First-principles data

rev-vdW-DF2 gives Nb on Hf's site beside a vacancy of S in free-standing monolayer 1T-HfS2 (remark: depends on the cell's size; not checked against measurements) a formation energy when neutral (from bcc Nb, hcp Hf and α-S) of 5.16 eV.

transition-state theory on RPBE//r2SCAN+rVV10 gives the reaction SiH4(g) → SiH3* + H* (dissociative adsorption; SiH3 goes to the Ge rest atom and H to the Ge adatom) at an adatom and the nearest rest atom (bare Ge and bare Ge) on clean Ge(111)-2×2 with adatoms (1.66 nm² cell) (remark: r2SCAN+rVV10 missed its lab check on barriers) a log10(rate/s⁻¹) per free site from the gas at 1 Torr, 300 °C of -7.9, a log10(rate/s⁻¹) per free site from the gas at 1 Torr, 400 °C of -6.3 and a log10(rate/s⁻¹) per free site from the gas at 1 Torr, 500 °C of -5.2.

rev-vdW-DF2 predicts that the band of the N-H stretch of NH bonded to three Ga (one mode per cell) at the reacting site after the step H2O(g) → OH* + H* (at two bonded surface atoms (bare Ga and bare N)) on clean GaN(10-10) (1.3 nm² cell) (remark: not checked against measurements; the product may have lower forms) has an IR band intensity per simulation cell (electric field along the surface normal) of 4.4 km/mol.

BEEF-vdW on rescaled rev-vdW-DF2 geometries predicts that inward diffusion of O at the Co/Si-terminated CoSi(100) surface (1.3 O atoms/nm², from its most stable site on the surface to that up to 2.15 Å deep) (remark: not checked against measurements) has a ZPE-uncorrected overall barrier of 3.21 eV.

r2SCAN+rVV10 gives a 3-layer stack of H-MoTe2 in AbA BcB CaC stacking (sites lettered from the bottom, anions in capitals) (remark: not checked against measurements) a contribution of layer 2 from the bottom to the conduction band minimum of 0.00 % and a contribution of layer 3 from the bottom to the conduction band minimum of 0.00 %.

r2SCAN gives a complex of an interstitial H atom and an interstitial H atom in θ-aluminium oxide (charge 0, Cs symmetry, local vibrational mode: the 2nd highest of 5, mainly a rattling of the whole H2 molecule) an ω$_{harm}$ of 1290 cm-1.

harmonic transition-state theory on RPBE//rev-vdW-DF2 gives the reaction PtCl2(CO)2* + SiCl3* → PtCl(CO)2* + SiCl4* on Si-terminated PtSi(011) (axes b < a < c) (remark: a bond is so stretched that an adsorbate may be little more than its pieces; further bonds break past the saddle) a log10 of the reverse reaction rate per site in s⁻¹ at unit coverages and 300 °C of 2.8.

PW6B95-D3(BJ)//ωB97X-D3(BJ) predicts that the gas-phase reaction MoO2Cl2 + C6H5OH → MoO2(OC6H5)Cl + HCl (second reactant: a molecular model of a phenolic hydroxyl; surface modeled: an oxidised carbon mask, or a resist) (remark: not checked against measurements) has a singlet TS enthalpy relative to isolated reactants (T = 298 K) of 43.9 kJ/mol.